According to optB88-vdW, VMnAl (space group I4mm) has a formation energy of -0.32 eV/atom.

According to r²SCAN+D3(BJ)-ATM, BaHfBi2O8 (space group C2/m) has a formation energy of -1.89 eV/atom.